Computed values

| Formula | System | Theory | Remark | Interlayer spacing (between the lower NiSi and the upper Ti) [Å] |
|---|---|---|---|---|
| MnP-type NiSi(010) / hcp Ti(0001) junction | bottom-up sequence, lattice matching 1:4 (surface cells), largest strain 2.7%, in-plane rotation of close-packed rows 13° per successive crystal | r²SCAN | an idealized interface; the two crystals' first layers interlock; a lower structure may exist | 0.31 |